Computed values

r²SCAN predicts that a Zn atom (bonded to 4 O at 1.95 to 2.07 Å) (the lower in coupling of 2 such) in a-In-Zn-O (cation ratio In:Zn = 1:1) (melt-quench model no. 5, without defects) (remark: such values missed their lab check; a learned potential made the glass) has a quadrupole coupling C_Q of ⁶⁷Zn of -22.8 MHz and a field-gradient asymmetry η of 0.32.
r²SCAN gives a Zn atom (bonded to 6 O; to 4 O without the defect; 3.74 Å from the defect) at an O vacancy with one H 3.2 Å away (charge -1; as H on metal; the missing O was bonded to 4 Zn; the metals nearest to the vacant site are Zn at 1.5 Å, Zn at 1.6 Å, Zn at 2.0 Å, Zn at 2.7 Å and Zn at 3.2 Å) in a-In-Zn-O (cation ratio In:Zn = 1:3) (remark: such values missed their lab check; a learned potential made the glass; it may ionize in a larger cell; metals trap two of the electrons, and in HSE06 such forms are almost never as stable as charge +1) a quadrupole coupling C_Q of ⁶⁷Zn of -4.4 MHz and a field-gradient asymmetry η of 0.46.
HSE06 on r2SCAN geometries predicts that a Zn atom (bonded to 4 O; 2.82 Å from the defect) at an O vacancy holding two H (charge 0; as two H on metals; the missing O was bonded to 1 Ga and 2 Zn; nearest metals Ga at 1.8 Å, Zn at 2.0 Å, Zn at 2.1 Å, Zn at 2.8 Å and Zn at 3.7 Å) in a-Ga-Zn-O (cation ratio Ga:Zn = 1:1) (remark: such values missed their lab check; a learned potential made the glass) has a quadrupole coupling C_Q of ⁶⁷Zn of 27.2 MHz.
r²SCAN predicts that a Zn atom (bonded to 4 O; 3.86 Å from the defect) at an O vacancy (charge +2; the missing O was bonded to 4 Zn; nearest metals Zn at 1.9 Å, Zn at 2.0 Å, Zn at 2.1 Å, Zn at 2.9 Å and Zn at 3.3 Å) in a-In-Zn-O (cation ratio In:Zn = 1:5) (remark: such values missed their lab check; a learned potential made the glass) has a quadrupole coupling C_Q of ⁶⁷Zn of 24.1 MHz and a field-gradient asymmetry η of 0.19.
r²SCAN predicts that a Zn atom (bonded to 5 O at 1.91 to 2.45 Å) in a-Ga-Zn-O (cation ratio Ga:Zn = 5:1) (melt-quench model no. 3, without defects) (remark: such values missed their lab check; a learned potential made the glass) has a quadrupole coupling C_Q of ⁶⁷Zn of 18.6 MHz and a field-gradient asymmetry η of 0.82.
r²SCAN predicts that a Zn atom (bonded to 4 O; 2.47 Å from the defect) at interstitial H (charge +1; as a hydroxyl; nearest metals Zn at 2.5 Å, Zn at 2.5 Å, Zn at 2.6 Å, Ga at 3.1 Å and In at 3.6 Å) in amorphous phase of In-Ga-Zn-O with 1:3:6 cation stoichiometry (remark: such values missed their lab check; a learned potential made the glass; includes a lasting rearrangement of the glass; the sign means little, as η is near 1) has a quadrupole coupling C_Q of ⁶⁷Zn of -25.2 MHz and a field-gradient asymmetry η of 0.97.
r²SCAN gives a Zn atom (bonded to 4 O; 3.92 Å from the defect) at an O vacancy with two H 4.1 and 4.2 Å away (charge 0; as two H on metals; the missing O was bonded to 4 In; the metals nearest to the vacant site are In at 2.3 Å, In at 2.6 Å, In at 2.6 Å, In at 2.8 Å and Zn at 3.0 Å) in a-In-Zn-O (cation ratio In:Zn = 1:2) (remark: such values missed their lab check; a learned potential made the glass; the sign means little, as η is near 1) a quadrupole coupling C_Q of ⁶⁷Zn of 15.6 MHz and a field-gradient asymmetry η of 0.90.
HSE06 on r2SCAN geometries predicts that a Zn atom (bonded to 4 O; 2.70 Å from the defect) at an O vacancy holding two H (charge 0; as two H on metals; the missing O was bonded to 3 In and 1 Zn; nearest metals In at 2.0 Å, In at 2.1 Å, Zn at 2.5 Å, In at 2.6 Å and Zn at 3.2 Å) in amorphous phase of In-Ga-Zn-O with 2:1:3 cation stoichiometry (remark: such values missed their lab check; a learned potential made the glass; the sign means little, as η is near 1) has a quadrupole coupling C_Q of ⁶⁷Zn of 21.7 MHz.